DFT results

SnS₂O₈ [P2₁/c] was studied in r2SCAN, where its bulk modulus equals 56 GPa. The (112) surface of LaMg2Ru [Cmcm] was studied in r2SCAN, where its work function equals 3.07 eV. Within r2SCAN, the (010) surface of Ba₃NTe [Cmcm] is found to have a work function of 1.92 eV. Hf₄Sc₃Ge₆Te [Pmmn] was studied in r2SCAN+rVV10, where its formation energy equals -0.85 eV/atom. Within r2SCAN, the (001) surface of Hf₇Au₆Al₂N₅ (hafnium gold aluminum nitride) [Cm] is found to have an adsorption energy of whole H2O in r2SCAN of -0.28 eV. The (310) surface of Tm₂InSi₂ (thulium indium silicide) [P4/mbm] was studied in r2SCAN, where its surface energy equals 1.07 J/m2. Li₉CuIn₄F₂₄ (lithium copper indium fluoride) [R-3] was studied in HSE06+D3, where its calculated band gap equals 3.19 eV. Within HSE06, NaAlTe₂ (sodium aluminum telluride) [Fdd2] is found to have a calculated least direct gap of 3.02 eV and a calculated band gap with spin-orbit coupling of 2.77 eV. Within r2SCAN+rVV10, the (312) surface of Na5In2Ga3O10 [I-4] (remark: perhaps lowered by a distortion) is found to have a surface energy of 1.38 J/m2. NaTeOF₅ [P1] was studied in r2SCAN+rVV10, where its formation energy equals -2.23 eV/atom. Within r2SCAN+rVV10, PaTe₃ (protactinium telluride) [P2₁/m] is found to have a volume of 32.5 Å³/atom. the Hf-Cu-Au compound Hf₂CuAu₂ [I4/mmm] was studied in r2SCAN, where its magnetic moment equals 0.00 μB/atom. Within r2SCAN+rVV10, SrLi₂GeTe₄ [I-42m] is found to have a shear modulus of 15 GPa and a Young's modulus of 38 GPa. Within r2SCAN, the (110) surface of Sr3Y2Mo3O6N6 [Ia-3] is found to have a surface energy of 1.25 J/m2. The (21-30) surface of Ta₁₀Ge₆Si [P-31m] was studied in r2SCAN, where its surface energy equals 1.96 J/m2. Within vdW-DF3-opt2, In₆W₄Se₁₇ (indium tungsten selenide) [P3] is found to have a volume of 25.0 Å³/atom.